Calculated properties

r2SCAN+rVV10 run on trigonal HfSSe (space group P-3m1, No. 164), +3% biaxial strain parallel to (0001) finished: lowest optical phonon at the zone centre (negative if imaginary) = 15.08 cm⁻¹
GFN1-xTB (tight binding) run on tetragonal GeSi2 (space group I-4m2, No. 119) finished: lowest optical phonon at the zone centre (negative if imaginary) = 82.01 cm⁻¹
BLYP run on L12 Ga3Lu, ε_[111] = +3%, uniaxial finished: lowest optical phonon at the zone centre (negative if imaginary) = 37.15 cm⁻¹
PET-OMat-S (machine-learned potential) run on orthorhombic hafnium tungsten silicide HfWSi4 (space group Amm2, No. 38) finished: lowest optical phonon at the zone centre (negative if imaginary) = 46.35 cm⁻¹
DFT-PBEsol run on monoclinic yttrium scandium aluminum nitride Y2ScAlN4 (space group P2/m, No. 10) (remark: doubtful) finished: lowest optical phonon at the zone centre (negative if imaginary) = 49.31 cm⁻¹
DFT-PBEsol run on chalcopyrite As2MgSi finished: lowest optical phonon at the zone centre (negative if imaginary) = 71.01 cm⁻¹
PET-OMat-S (machine-learned potential) run on orthorhombic sodium nickel arsenide Na2NiAs2 (space group Cmcm, No. 63) finished: lowest optical phonon at the zone centre (negative if imaginary) = 57.91 cm⁻¹
PET-OMAD-S+D3(BJ) (machine-learned potential) run on cubic O2Si (space group Fd-3m, No. 227), -1% biaxial strain parallel to (111) finished: lowest optical phonon at the zone centre (negative if imaginary) = -129.2 cm⁻¹
PET-OMat-S (machine-learned potential) run on Sr2WO4 (space group I4/mmm) finished: lowest optical phonon at the zone centre (negative if imaginary) = 78.25 cm⁻¹
PET-OMat-S (machine-learned potential) run on Al4In7GaN12 (space group P3m1) finished: lowest optical phonon at the zone centre (negative if imaginary) = 76.22 cm⁻¹
DFT-PBE run on orthorhombic strontium titanium oxide SrTiO3 (space group Amm2, No. 38), under biaxial strain of +2% in the (010) plane, other dimensions fixed finished: lowest optical phonon at the zone centre (negative if imaginary) = -149.2 cm⁻¹, mean electronic relative permittivity = 5.662, long-wavelength refractive index (mean over directions) = 2.380 [experiment: unstrained SrTiO3 (Pm-3m): refractive index = 2.49; unstrained SrTiO3 (perovskite, Pm-3m): electronic permittivity = 5.2]
SevenNet-l3i5 (machine-learned potential) run on orthorhombic Mn-Fe-Pt-Ni compound MnFePtNi (space group Pmmm, No. 47) finished: lowest optical phonon at the zone centre (negative if imaginary) = 69.65 cm⁻¹
GFN1-xTB (tight binding) run on tetragonal ordered Ga0.75Al0.25As (space group I-42m, No. 121) finished: lowest optical phonon at the zone centre (negative if imaginary) = 58.67 cm⁻¹
DFT-PBE run on orthorhombic strontium yttrium indium telluride Sr2YInTe5 (space group Cmc2_1, No. 36) finished: lowest optical phonon at the zone centre (negative if imaginary) = 30.56 cm⁻¹
SevenNet-l3i5 (machine-learned potential) run on cubic Laves phase CaPd2, P = 1.5 GPa finished: lowest optical phonon at the zone centre (negative if imaginary) = 61.84 cm⁻¹
PET-OMat-S (machine-learned potential) run on rhombohedral CdMgSSe (space group R3m, No. 160), ε_[0001] = -2.4%, uniaxial finished: lowest optical phonon at the zone centre (negative if imaginary) = 46.73 cm⁻¹
DFT (r2SCAN) run on 4H-Ge, applied [1-100]–[11-20] shear of +3.6% finished: lowest optical phonon at the zone centre (negative if imaginary) = 50.89 cm⁻¹
GFN1-xTB (tight binding) run on In3GaN3As (space group Amm2) finished: lowest optical phonon at the zone centre (negative if imaginary) = 39.58 cm⁻¹
DFT-PBE run on RuAl2 (space group I4/mmm), -1% biaxial strain in the (001) plane finished: lowest optical phonon at the zone centre (negative if imaginary) = 248.1 cm⁻¹
PET-OMat-S (machine-learned potential) run on HfSeTe, sheet finished: lowest optical phonon at the zone centre (negative if imaginary) = 46.86 cm⁻¹
DFT-PBEsol run on HfWSi (space group P3m1) finished: lowest optical phonon at the zone centre (negative if imaginary) = 111.2 cm⁻¹
DFT-PBE run on rhombohedral ordered Cd0.5Hg0.5Se (space group R3m, No. 160) finished: lowest optical phonon at the zone centre (negative if imaginary) = 26.34 cm⁻¹
DFT-PBEsol run on CoPdAgIn (space group F-43m), at 4 GPa finished: lowest optical phonon at the zone centre (negative if imaginary) = 126.6 cm⁻¹
DFT (r2SCAN) run on alpha-NiS finished: lowest optical phonon at the zone centre (negative if imaginary) = 96.61 cm⁻¹
DFT-PBEsol run on monoclinic scandium titanium oxide Sc2Ti2O7 (space group C2/m, No. 12), ε_[100] = +0.75%, uniaxial finished: lowest optical phonon at the zone centre (negative if imaginary) = 97.16 cm⁻¹, mean electronic relative permittivity = 4.675, long-wavelength refractive index (mean over directions) = 2.162
DFT-PBEsol run on trigonal ordered CdS0.5Te0.5 (space group P3m1, No. 156) finished: lowest optical phonon at the zone centre (negative if imaginary) = 31.65 cm⁻¹
SevenNet-l3i5 (machine-learned potential) run on Ba2ZrPbO6 (space group P4/mmm), +1.2% biaxial strain in the (001) plane finished: lowest optical phonon at the zone centre (negative if imaginary) = 51.19 cm⁻¹
DFT-PBEsol run on hexagonal cobalt selenide CoSe (space group P6_3/mmc, No. 194), P = 1.5 GPa finished: lowest optical phonon at the zone centre (negative if imaginary) = 103.9 cm⁻¹
GFN1-xTB (tight binding) run on rock-salt CV, -1.6% biaxial strain parallel to (001) finished: lowest optical phonon at the zone centre (negative if imaginary) = 399.5 cm⁻¹
r2SCAN+D3(BJ) run on sulvanite-type Cu3Se4Ta (space group P-43m, No. 215), ε_[111] = +1.6%, uniaxial finished: lowest optical phonon at the zone centre (negative if imaginary) = 74.10 cm⁻¹, mean electronic relative permittivity = 6.772, long-wavelength refractive index (mean over directions) = 2.602, birefringence (extraordinary less ordinary index) = 0.016
PET-OMat-S (machine-learned potential) run on orthorhombic silver copper sulfide AgCuS (space group Cmcm, No. 63), -1.5% biaxial strain parallel to (001) finished: lowest optical phonon at the zone centre (negative if imaginary) = 35.12 cm⁻¹
PET-OMat-S (machine-learned potential) run on Al7P3Sb4 (space group Imm2) finished: lowest optical phonon at the zone centre (negative if imaginary) = 46.24 cm⁻¹